Formula, Space group, Theory, Remark, Highest zone-center phonon frequency [cm-1]
Ca2Zn2S3Se, Pm, PBEsol, without LO-TO splitting, 314